Relaxed structures from a DFT study of the gas-phase reaction Hf(CH3)2Cp2 + cyclo[OSiH2OSiH2OSiH2OSiH2] → Hf(OSiH2OSiH2OSiH2OSiH2(cyclo[CHCHCHCHCH]))(CH3)2Cp; second reactant: a molecular model of a siloxane ring of four Si, surface modeled: silica

They can include metastable forms and fragments. Learned potentials proposed many of the starting structures.

A free molecule (12 C, 24 H, 1 Hf, 4 O and 4 Si atoms, singlet), relaxed in ωB97X-D3(BJ):
45
pbc="F F F"
Hf 0.645 -1.1 1.785
C 2.203 0.496 1.772
H 1.929 1.29 2.491
H 3.166 0.069 2.106
H 2.38 0.976 0.796
C 1.04 -1.994 3.784
H 2.086 -2.323 3.913
H 0.841 -1.22 4.549
H 0.392 -2.857 4.018
C 0.317 -3.366 0.763
H -0.346 -4.062 1.278
C -0.071 -2.416 -0.216
H -1.084 -2.257 -0.586
C 1.086 -1.695 -0.606
H 1.118 -0.87 -1.318
C 2.191 -2.215 0.117
H 3.22 -1.862 0.048
C 1.717 -3.246 0.963
H 2.313 -3.834 1.659
O -1.071 -0.201 2.083
Si -2.346 0.781 2.244
H -1.986 2.172 1.876
H -2.848 0.739 3.638
O -3.57 0.313 1.253
Si -3.814 -0.888 0.182
H -3.433 -2.194 0.775
H -5.241 -0.872 -0.205
O -2.903 -0.68 -1.158
Si -1.884 0.341 -1.92
H -1.086 -0.482 -2.851
H -2.666 1.386 -2.621
O -0.905 1.047 -0.811
Si -0.359 2.578 -0.576
H -1.502 3.526 -0.56
H 0.369 2.631 0.708
C 0.799 3.067 -1.992
H 1.131 4.095 -1.77
C 1.865 2.028 -2.078
H 2.654 1.896 -1.336
C 1.647 1.263 -3.18
H 2.233 0.393 -3.485
C 0.496 1.793 -3.907
H 0.097 1.375 -4.834
C 0.016 2.88 -3.249
H -0.833 3.5 -3.542
